At the RPBE level, AlIn (R-3m) shows a calculated VBM–CBM gap of 0.00 eV.